We ran DFT-r2SCAN on Rb₂SeCl₆ in No. 225 and found that its min. optical phonon freq. at Γ (imag. as negative) is 41.79 cm-1, its isotropic average of the lattice thermal conductivity tensor at 300 K is 0.576 W/m·K and its average lattice thermal conductivity of the isotopically pure crystal at 300 K is 0.604 W/m·K. We ran DFT-r2SCAN on gallium indium arsenide (Ga₅In₃As₈) in No. 156 and found that its min. optical phonon freq. at Γ (imag. as negative) is 26.19 cm-1. We ran DFT-PBEsol on infinite-layer CuSrO₂ in No. 123 (under +2.25% shear between [110] and [001]) and found that its min. optical phonon freq. at Γ (imag. as negative) is 145.4 cm-1. We ran Stillinger-Weber (force field) on Zn₇S₄TeSe₂ in No. 8 and found that its min. optical phonon freq. at Γ (imag. as negative) is 52.81 cm-1. We ran DFT-r2SCAN on lithium tin arsenide (LiSnAs) in No. 166 (-3% (101̄0) biaxial strain, out-of-plane dimension fixed) and found that its min. optical phonon freq. at Γ (imag. as negative) is 67.34 cm-1. When the W-Rh compound WRh₃ in No. 194 is calculated with DFT-r2SCAN, the min. optical phonon freq. at Γ (imag. as negative) is 103.8 cm-1. When ZnTe in P6422 (+1.2% biaxial strain in the (11-20) plane) is calculated with DFT-HSE06, the min. optical phonon freq. at Γ (imag. as negative) is 51.08 cm-1. When Al₃CuAs₂S₂ in No. 115 is calculated with DFT-r2SCAN, the min. optical phonon freq. at Γ (imag. as negative) is 73.15 cm-1, the mean high-frequency relative permittivity is 7.072 and the isotropically averaged refractive index n(λ → ∞) is 2.659. We ran DFT-r2SCAN on MnEuSbF in No. 59 (pressure: 3 GPa) and found that its min. optical phonon freq. at Γ (imag. as negative) is 74.20 cm-1. When potassium strontium cadmium sulfide (K₂SrCd₂S₄) in No. 12 is calculated with DFT-HSE06, the min. optical phonon freq. at Γ (imag. as negative) is 45.50 cm-1. We ran DFT-PBEsol on silver aluminum oxide (AgAlO₂) in No. 194 (+1.5% axial strain in the [11̄00] direction) and found that its min. optical phonon freq. at Γ (imag. as negative) is 50.86 cm-1, its isotropic average of the lattice thermal conductivity tensor at 300 K is 37.71 W/m·K, its κL (⊥ c, 300 K) is 40.27 W/m·K, its lattice thermal conductivity κL along c at 300 K is 32.59 W/m·K and its average lattice thermal conductivity of the isotopically pure crystal at 300 K is 38.19 W/m·K. We ran DFT-HSE06 on Ba2SrCa in F-43m and found that its min. optical phonon freq. at Γ (imag. as negative) is 67.45 cm-1. We ran DFT-HSE06 on gold indium antimonide (Au₂In₂Sb) in No. 164 and found that its min. optical phonon freq. at Γ (imag. as negative) is 49.05 cm-1. We ran DFT-PBEsol on rubidium sodium phosphide (RbNa₂P) in No. 225 and found that its min. optical phonon freq. at Γ (imag. as negative) is 105.5 cm-1 and its double refraction (ne − no) is 0.000. When the Hf-Al compound Hf₂Al in No. 189 is calculated with DFT-PBEsol, the min. optical phonon freq. at Γ (imag. as negative) is 99.03 cm-1. When the Ta-Sn compound Ta₂Sn in No. 194 (same cell size and shape as Ta₂Al) is calculated with DFT-PBEsol, the min. optical phonon freq. at Γ (imag. as negative) is -84.89 cm-1.